DFT results

compound	symmetry	system	functional	lowest zone-center optical phonon frequency (negative if imaginary) [1/cm]
Pt3Pd2	P-3m1	-	EAM (force field)	41.16
WOCl4	I4	ε_biax = -0.5% in the (001) plane	r²SCAN+rVV10	88.11
wurtzite CdSe	P63mc	+1% biaxial strain in the (10-10) plane	GGA-PBEsol	33.90
Zn3Cd2BeTe6	P3m1	-	GGA-PBEsol	21.64